Computed values

rMS-RPBEl run on monoclinic Hf2CoAu (space group P2_1/m) finished: N(E) within ~0.2 eV of EF = 0.571 states/eV per atom
DFT (PBEsol) run on monoclinic MnFe3Co (space group Cm), (010) facet, 7.9 Å thick layer finished: N(E) within ~0.2 eV of EF = 1.265 states/eV per atom, degree of spin polarisation around EF = 13.27 %, largest single-site spin moment (m_max) = 2.484 μB
DFT (r2SCAN) run on tetragonal NbCuAl (space group I4mm), (100) facet, 5.7 Å thick layer finished: N(E) within ~0.2 eV of EF = 0.498 states/eV per atom
DFT (r2SCAN) run on IrRh2In4, (10-11) film, thickness: approx. 8 Å, indexing: ordered cell finished: N(E) within ~0.2 eV of EF = 0.615 states/eV per atom
TM run on tetragonal YRh2Sn (space group I4/mmm), (100) facet, 6.7 Å thick layer (remark: doubtful) finished: N(E) within ~0.2 eV of EF = 0.676 states/eV per atom
HISS run on ScRhCuSi2 (space group I-4m2), (100) surface, 7.7 Å film finished: N(E) within ~0.2 eV of EF = 0.431 states/eV per atom
DFT (PBEsol) run on tetragonal Ir5Rh4 (space group I4/mmm) finished: N(E) within ~0.2 eV of EF = 0.985 states/eV per atom
DFT (PBEsol) run on monoclinic Pd8Au2Te (space group C2/m), (100) facet, 13.7 Å thick layer finished: N(E) within ~0.2 eV of EF = 0.882 states/eV per atom
DFT (LDA) run on TaAu, (101) film, ~12 Å thick ({111} of the parent cubic lattice) finished: N(E) within ~0.2 eV of EF = 0.696 states/eV per atom
DFT (PBEsol) run on Bi5Sb7, (010) film, ~13 Å thick ({11-20} of the parent hexagonal lattice), outermost Sb replaced by Sn finished: N(E) within ~0.2 eV of EF = 0.439 states/eV per atom
optB88-vdW run on FePd6Zn5 (space group C2/m), (100) surface, 19.6 Å film finished: N(E) within ~0.2 eV of EF = 0.452 states/eV per atom, degree of spin polarisation around EF = -37.78 %, largest single-site spin moment (m_max) = 3.152 μB
DFT (r2SCAN) run on orthorhombic Fe5Ir (space group Cmmm) finished: N(E) within ~0.2 eV of EF = 0.518 states/eV per atom, degree of spin polarisation around EF = -41.48 %, largest single-site spin moment (m_max) = 2.913 μB
DFT (r2SCAN) run on Zr6CuAs2, (10-10) film, film thickness ~13 Å, plane indexed on the ordered lattice, Ti replacing the outermost Zr atoms finished: N(E) within ~0.2 eV of EF = 0.756 states/eV per atom, degree of spin polarisation around EF = 10.21 %, largest single-site spin moment (m_max) = 1.370 μB
hybrid DFT (HSE06) run on tetragonal Ba5O4 (space group I4/m), (101) facet, 9.3 Å thick layer finished: N(E) within ~0.2 eV of EF = 0.273 states/eV per atom
r²SCAN+D3(BJ) run on monoclinic HfSbTe4 (space group C2/m), sheet, layer count 1 finished: N(E) within ~0.2 eV of EF = 0.373 states/eV per atom
hybrid DFT (HSE06) run on Au4InSi (space group P-1), (100) surface, 13.4 Å film (remark: doubtful: the cells may differ in a second way, such as a distortion that only some of them made, so their differences needn't come from the stated change) finished: N(E) within ~0.2 eV of EF = 0.272 states/eV per atom